We ran LDA on As replacing Se (AsSe) in InGa$_{3}$SeS$_{3}$ (P3m1) (1/4 substitution) (remark: doubtful: the moment doesn't fit the electron count, so bands are partly filled on this k-mesh) and found that its total magnetic moment per cell is 0.526 μ_B and its highest spin moment of any atom is 0.048 μ_B.
When the (11-20) facet of wurtzite BP (film thickness 6.3 Å) is calculated with LDA, the surface energy γ is 2.00 J m⁻².